{"formula": "amorphous indium-zinc oxide (1:5 In:Zn)", "case": "Zn atom (bonded to 4 O; 2.79 Å from the defect) at an O vacancy holding two H (charge +2; as one H on metal and a hydroxyl; the missing O was bonded to 4 Zn; nearest metals Zn at 1.7 Å, Zn at 2.0 Å, Zn at 2.2 Å, Zn at 2.6 Å and In at 3.1 Å)", "xc": "HSE06 on r2SCAN geometries", "remark": "such values missed their lab check; a learned potential made the glass; includes a lasting rearrangement of the glass", "⁶⁷Zn NQCC (C_Q) [MHz]": 18.3}
{"formula": "amorphous gallium-zinc oxide (1:2 Ga:Zn)", "case": "Zn atom (bonded to 4 O at 1.91 to 2.07 Å), defect-free quenched configuration #3", "xc": "r2SCAN meta-GGA", "remark": "such values missed their lab check; a learned potential made the glass; the sign means little, as η is near 1", "⁶⁷Zn NQCC (C_Q) [MHz]": 24.1, "EFG asymmetry parameter η": 1}